DFT results

| Compound | Symmetry | System | Functional | Remark | Isotropic hyperfine coupling constant of ⁶⁷Zn [MHz] | Axial component (A∥ − A_iso)/2 of the ⁶⁷Zn hyperfine tensor [MHz] |
|---|---|---|---|---|---|---|
| InGaZnO4 | P2/m | Tc on Ga's site, Ga and Zn ordered in rows, charge +3, spin 1/2, about Cs symmetry, nucleus: Zn with 4 O at 1.91 to 2.07 Å, 3.34 Å from the atom with the most spin, mean of 2 alike | DD-PBE0 on HSE06 geometries | the isotropic part lacks core polarization | 1.50 | 0.14 |
| wurtzite ZnO | P6_3mc, #186 | hydrogen at an interstitial site complexed with a vacant zinc site (H_i–Vac_Zn), charge +1, spin 1, about Cs symmetry, nucleus: Zn with 4 O at 1.94 to 2.01 Å, 2.01 Å from the atom with the most spin, mean of 2 alike, the lower in isotropic coupling's size of 2 such | DFT-HSE06 | the isotropic part lacks core polarization | -9.49 | -0.92 |